Relaxed structures from a DFT study of an O vacancy in amorphous In-Ga-Zn oxide (In:Ga:Zn = 4:1:1)

They can include metastable forms and reference structures, such as a clean host or a free molecule. Learned potentials proposed many of the starting structures, and made any amorphous part.

A periodic cell (Ga12In48O101Zn12, charge +2), relaxed in r2SCAN:
173
Lattice="13.1555 0 0 0 13.1555 0 0 0 13.1555" pbc="T T T"
O 1.167 0.605 0.077
O 5.013 3.388 0.165
In 3.386 7.35 0.213
In 8.8 3.348 0.359
O 9.654 11.078 0.582
Ga 11.557 1.466 0.772
In 6.06 1.652 0.838
O 2.469 5.471 0.784
O 2.507 11.523 0.804
In 6.765 7.31 0.94
In 3.052 0.483 1.07
O 9.741 1.604 1.096
O 12.226 5.198 1.225
In 10.68 6.597 1.232
O 0.893 8.097 1.195
In 0.466 11.952 1.246
O 11.728 12.845 1.187
O 5.395 10.918 1.429
O 7.46 0.136 1.549
O 8.892 7.701 1.485
In 4.017 4.296 1.694
O 7.413 2.946 1.897
O 9.669 4.666 1.933
In 3.612 9.982 1.92
O 6.163 5.576 2.042
In 0.792 6.109 2.05
O 2.871 2.446 2.185
O 12.141 2.441 2.229
O 3.811 7.906 2.206
O 4.813 0.521 2.369
O 12.389 10.608 2.462
In 10.491 11.452 2.483
Ga 11.539 4.152 2.587
O 1.383 0.086 2.839
O 6.506 8.303 2.799
In 8.638 1.424 2.938
In 6.321 12.053 2.861
O 11.859 7.26 2.958
In 0.909 2.247 3.145
In 7.754 4.756 3.149
In 0.091 8.858 3.143
O 0.68 4.363 3.333
O 8.543 10.838 3.27
In 8.439 8.652 3.414
O 2.03 10.089 3.376
In 5.102 6.893 3.499
O 3.939 5.026 3.677
O 10.15 13.135 3.841
In 3.853 1.625 3.931
O 1.603 7.012 3.878
O 7.334 0.309 4.267
O 8.763 6.376 4.334
O 8.407 3.061 4.41
O 11.159 4.626 4.372
O 5.402 10.982 4.44
O 5.44 2.793 4.468
In 1.661 11.922 4.529
In 10.848 6.842 4.725
O 10.155 8.859 4.665
In 2.126 5.07 4.755
O 6.328 5.601 4.82
Zn 8.643 12.104 4.776
O 12.918 1.919 4.925
In 2.48 8.678 4.972
O 3.196 0.088 5.13
O 2.329 2.758 5.053
In 11.739 0.295 5.168
O 4.605 8.119 5.282
O 12.894 11.763 5.31
Ga 5.085 4.343 5.417
O 0.176 8.768 5.397
Zn 9.467 4.209 5.493
O 7.473 8.579 5.468
Ga 5.865 9.523 5.505
In 6.978 1.939 5.65
In 12.489 3.762 5.855
Ga 7.455 6.66 5.897
O 2.74 10.602 5.958
In 4.515 12.049 6.181
O 0.789 5.15 6.32
O 3.768 5.238 6.408
In 9.268 9.41 6.455
Zn 12.691 10.232 6.543
O 8.81 11.487 6.546
Ga 1.83 1.95 6.651
O 11.415 6.57 6.732
In 0.364 7.133 6.799
O 2.471 7.661 6.795
O 5.755 0.523 6.862
O 5.966 3.536 6.946
O 10.673 3.588 6.919
O 8.473 5.394 6.856
Ga 4.256 7.043 7.031
O 8.361 1.355 7.088
O 5.8 10.548 7.051
O 11.168 0.442 7.175
O 6.155 6.936 7.333
O 1.401 0.318 7.442
O 0.264 2.707 7.508
O 11.005 9.978 7.598
In 7.541 12.718 7.746
Zn 9.999 2.009 7.818
Ga 2.427 10.514 7.786
Zn 10.531 11.835 7.801
O 3.171 2.542 7.861
In 10.299 5.341 8.1
O 8.791 8.298 8.105
O 0.673 10.388 8.139
O 3.603 11.96 8.196
Zn 12.829 0.518 8.27
In 5.154 1.937 8.334
In 7.105 4.56 8.398
In 3.178 4.572 8.47
O 0.561 7.146 8.843
O 3.44 9.34 8.808
O 3.933 6.541 8.872
Zn 7.057 7.902 8.867
In 5.085 10.606 9.116
Ga 0.297 3.359 9.216
In 2.43 0.26 9.287
O 8.966 4.172 9.295
O 9.092 12.163 9.255
In 10.284 8.853 9.436
O 6.469 12.25 9.441
O 6.666 2.718 9.459
O 11.922 12.334 9.472
O 11.932 4.345 9.682
O 1.529 4.596 9.72
In 2.319 7.833 9.695
O 10.09 1.787 9.814
O 10.296 6.675 9.809
O 6.713 9.537 9.871
O 0.64 1.66 10.029
O 7.016 6.134 9.961
O 4.197 1.092 10.055
In 0.045 10.665 10.144
Ga 10.416 0.004 10.164
O 4.394 4.152 10.211
In 12.338 6.495 10.211
Ga 7.864 11.005 10.33
Zn 8.245 2.41 10.421
O 12.08 8.872 10.437
O 1.634 12.023 10.573
Zn 8.815 5.581 10.689
In 5.042 6.051 10.795
O 9.341 9.985 10.93
Zn 10.94 3.269 11.018
O 1.492 9.196 11.136
Zn 5.45 12.957 11.088
O 4.551 11.2 11.164
O 3.001 6.665 11.372
In 4.091 2.61 11.586
Ga 0.696 1.767 11.92
In 1.709 5.056 11.856
In 2.636 10.784 11.927
O 7.192 11.823 11.926
O 10.331 13.044 11.937
O 9.619 4.41 11.992
O 0.163 6.424 11.973
O 2.069 3.033 12.124
O 7.743 1.829 12.278
O 12.099 2.284 12.338
In 13.031 8.558 12.528
In 5.792 10.28 12.635
O 12.947 10.757 12.559
O 4.607 0.765 12.684
Zn 11.274 11.584 12.7
O 5.313 6.624 12.754
O 7.227 8.835 12.77
O 11.009 8.048 12.948
In 9.258 9.187 12.906
O 3.831 9.335 12.981
In 8.57 13.027 12.989

A periodic cell (Ga12In48O101Zn12, charge +2), relaxed in HSE06:
173
Lattice="13.1555 0 0 0 13.1555 0 0 0 13.1555" pbc="T T T"
O 1.2 0.588 0.056
O 4.902 3.379 0.242
In 3.554 7.288 0.158
In 8.771 3.332 0.38
O 9.66 11.111 0.594
O 2.437 5.52 0.729
Ga 11.538 1.484 0.774
O 2.484 11.485 0.784
In 6.034 1.677 0.857
In 6.845 7.355 0.947
In 3.054 0.425 1.065
O 9.728 1.611 1.127
O 0.78 8.137 1.239
In 0.46 11.953 1.239
O 11.739 12.87 1.182
O 12.212 5.277 1.262
In 10.71 6.695 1.288
O 8.941 7.786 1.532
O 5.334 10.924 1.454
O 7.427 0.137 1.562
In 3.724 4.172 1.699
O 7.4 2.939 1.908
O 9.662 4.679 1.895
In 3.571 9.925 1.886
O 6.328 5.662 2.022
In 0.803 6.158 2.049
O 3.843 7.86 2.142
O 2.798 2.335 2.207
O 12.145 2.496 2.188
O 4.79 0.533 2.369
Ga 11.47 4.174 2.539
O 12.386 10.651 2.489
In 10.504 11.502 2.486
O 1.347 0.05 2.849
O 6.517 8.336 2.807
In 6.258 12.086 2.866
In 8.616 1.422 2.95
O 11.834 7.317 3.011
In 7.779 4.749 3.142
In 0.861 2.23 3.162
O 0.88 4.358 3.208
In 0.065 8.895 3.163
O 8.599 10.868 3.276
In 5.138 6.855 3.436
In 8.428 8.741 3.418
O 2.041 10.069 3.373
O 3.956 4.998 3.606
O 1.627 7.02 3.872
O 10.157 13.154 3.863
In 3.822 1.589 3.96
O 7.321 0.322 4.263
O 11.214 4.644 4.334
O 8.399 3.061 4.41
O 8.806 6.247 4.415
O 5.394 2.749 4.524
O 5.481 10.998 4.479
In 1.664 11.896 4.522
In 2.156 5.076 4.72
O 10.108 8.837 4.701
O 6.315 5.587 4.81
In 10.843 6.854 4.75
Zn 8.627 12.121 4.783
O 12.83 1.955 4.892
In 2.483 8.665 4.964
O 3.236 0.004 5.096
O 2.295 2.699 5.06
In 11.736 0.296 5.197
O 4.588 8.09 5.203
O 12.913 11.789 5.338
Ga 5.101 4.326 5.431
Zn 9.458 4.282 5.448
O 0.179 8.765 5.406
O 7.475 8.562 5.454
Ga 5.846 9.474 5.489
In 6.975 1.93 5.653
In 12.472 3.773 5.86
Ga 7.434 6.65 5.891
O 2.729 10.576 5.96
O 0.771 5.17 6.227
In 4.535 12.013 6.2
O 3.767 5.225 6.38
In 9.239 9.431 6.469
Zn 12.693 10.234 6.553
O 8.765 11.497 6.56
Ga 1.842 1.992 6.706
O 11.435 6.572 6.736
In 0.389 7.123 6.789
O 2.487 7.669 6.792
O 5.764 0.505 6.89
O 10.655 3.628 6.887
O 8.437 5.418 6.897
O 5.978 3.529 6.961
Ga 4.251 7.029 7
O 8.374 1.362 7.067
O 5.71 10.445 7.056
O 11.182 0.453 7.2
O 6.124 7.008 7.286
O 1.419 0.365 7.494
O 0.287 2.765 7.51
O 10.985 10.001 7.59
Zn 9.993 2.052 7.823
O 3.223 2.577 7.849
Ga 2.43 10.482 7.784
Zn 10.512 11.85 7.813
In 7.563 12.765 7.786
In 10.284 5.377 8.066
O 8.804 8.313 8.11
O 0.675 10.408 8.148
O 3.601 11.931 8.199
Zn 12.836 0.496 8.312
In 5.168 1.925 8.351
In 7.156 4.491 8.398
In 3.229 4.566 8.49
O 0.587 7.129 8.831
Zn 7.057 7.896 8.831
O 3.95 6.52 8.856
O 3.409 9.341 8.866
In 5.081 10.575 9.122
Ga 0.324 3.366 9.234
In 2.45 0.211 9.308
O 9.023 4.16 9.25
O 9.084 12.167 9.269
O 6.726 2.657 9.433
In 10.282 8.867 9.434
O 6.466 12.22 9.432
O 11.914 12.328 9.51
O 11.975 4.353 9.716
O 1.578 4.587 9.718
In 2.327 7.809 9.711
O 10.086 1.78 9.815
O 10.309 6.676 9.794
O 7.033 6.094 9.898
O 6.71 9.521 9.865
O 0.654 1.671 10.047
O 4.184 1.1 10.061
In 0.048 10.653 10.147
Ga 10.403 0.005 10.178
O 4.446 4.119 10.224
In 12.342 6.515 10.185
Ga 7.845 10.988 10.333
O 12.079 8.871 10.409
Zn 8.262 2.429 10.497
Zn 8.839 5.562 10.647
O 1.64 11.992 10.579
In 5.092 6.024 10.755
O 9.333 9.984 10.922
Zn 10.96 3.25 11
Zn 5.44 12.95 11.089
O 1.48 9.175 11.15
O 4.554 11.189 11.176
O 3.058 6.639 11.353
In 4.064 2.611 11.612
In 1.701 5.086 11.831
Ga 0.703 1.778 11.936
O 9.503 4.263 11.913
O 0.173 6.453 11.934
In 2.642 10.745 11.913
O 7.18 11.82 11.927
O 10.28 13.068 11.947
O 2.056 3.068 12.14
O 7.691 1.81 12.326
O 12.105 2.275 12.344
In 13.021 8.567 12.532
O 12.917 10.759 12.552
O 4.6 0.776 12.691
O 5.45 6.649 12.674
In 5.785 10.304 12.671
Zn 11.269 11.634 12.701
O 7.256 8.908 12.822
O 10.996 8.064 12.93
In 9.281 9.238 12.909
O 3.845 9.308 12.963
In 8.531 13.021 13.006
